DFT results

According to rev-vdW-DF2, the reaction PhEt* → cyclo[C(CHCH3)CHCHCHCHCH]* + H* on Ru(10-11) (PhEt: ethylbenzene) (remark: not checked against measurements) has a reaction energy with each species adsorbed separately of -0.63 eV. According to r2SCAN+rVV10//rev-vdW-DF2, the reaction MoH2Cp2* + O* → MoH2(Cp)* + cyclo[CH(O)CHCHCHCH]* on Mo(321) (remark: this method puts whole depositions too far uphill) has a reaction energy with each species adsorbed separately of 0.16 eV.